Simulation summary

Mg3Hf2TiIr3Ga3 in Imm2, +2.4% biaxial strain in the (001) plane | HISS | theoretical band gap E_g: 1.56 eV
PtNi3O6 in R3 | DFT (r2SCAN) | theoretical band gap E_g: 0.57 eV
Ga3AlAsSb3 in Pmm2 | AM05 | theoretical band gap E_g: 0.23 eV
cesium tin telluride CsSnTe3 in P-1, triclinic | DD-RSH-CAM | theoretical band gap E_g: 1.38 eV
Si2CN4 in Aea2, orthorhombic, [001]–[100] shear strain: +1.5% | DFT (LDA) | theoretical band gap E_g: 4.24 eV
K3MgCoBiO6 in C2 | MS1 (remark: doubtful: the run may have ended in a false, metastable or unconverged electronic or spin state) | theoretical band gap E_g: 0.55 eV
ordered Ta0.25Nb0.75W0.5Mo0.5 in I4mm, tetragonal | hybrid DFT (HSE06) | theoretical band gap E_g: 0.00 eV
barium titanium tin oxide Ba2TiSnO6 in Fm-3m, cubic | v2-sregTM | theoretical band gap E_g: 3.17 eV
NaCdSb in P63/mmc | r²SCANh | theoretical band gap E_g: 0.85 eV
zirconium niobium rhenium sulfide ZrNb2ReS8 in P3m1, trigonal | HSE06+D3(BJ) | theoretical band gap E_g: 0.00 eV
AuLiCuPSe4 in I-4, tetragonal | mTASK | theoretical band gap E_g: 1.17 eV
Hg2SiGeSe2 in Pc | hybrid DFT (HSE06) | theoretical band gap E_g: 0.00 eV
Ba2NF in R-3m, rhombohedral, (0001) plane strained biaxially by +0.8% | HSEsol+SOC | theoretical band gap E_g: 1.80 eV
ordered ZnSe0.6S0.2Te0.2 in Cm, monoclinic | hybrid DFT (HSE06) | theoretical band gap E_g: 2.07 eV
yttrium hafnium boride YHfB4 in P6/mmm, hexagonal | DFT (r2SCAN) | theoretical band gap E_g: 0.00 eV
ordered In0.2Al0.8P in R3m, rhombohedral, (0001) plane strained biaxially by -0.5% | M05-2X | theoretical band gap E_g: 3.77 eV